crystal; symmetry; system; theory; remark; result
NiPt2Ti; I4/mmm; -; r2SCAN meta-GGA; -; "density of states within about 0.2 eV of the Fermi level 0.630 states/eV per atom; mean Fermi velocity 3.217 10⁵ m/s; Drude plasma energy (mean over directions) 4.061 eV; Drude plasma energy (in the basal plane) 3.765 eV; Drude plasma energy (along c) 4.597 eV; resistivity times mean free path, ρλ (mean over directions) 13.78 10⁻¹⁶ Ω m²"
AlCaF6; Fm-3m; -0.75% axial strain in the [111] direction; TPSS; -; density of states within about 0.2 eV of the Fermi level 1.416 states/eV per atom
HgCa2O2Cl2; C2/m; -; r2SCAN meta-GGA; without LO-TO splitting; top optical phonon 602 cm-1
Cu3Nb; P4/mmm; -; DFT (PBEsol); without LO-TO splitting; top optical phonon 254 cm-1